Computed values

Crystal & Symmetry & Theory & E_f [eV per atom] \\
\hline
rhombohedral samarium protactinium nitride SmPaN2 & R-3m, #166 & r2SCAN & -1.80 \\
tetradymite-type Hf2PTe2 & - & r²SCAN+rVV10 & -1.18 \\
trigonal intermetallic Zr3Re4Os5 & P3m1, #156 & r2SCAN & -0.20 \\
MoPoO4(TeO3) & P3m1 & r²SCAN+D4 & -1.45 \\
rhombohedral intermetallic Cu3Cd2Zn & R-3m, #166 & r2SCAN & -0.05 \\
Ag2HgSnTe4 & I-42m & r²SCAN+rVV10 & -0.07 \\
orthorhombic rubidium zinc telluride Rb2Zn3Te4 & Ibam, #72 & HSE06 & -0.83 \\
monoclinic yttrium zirconium fluoride YZrF7 & P2_1/m, #11 & r2SCAN & -4.22 \\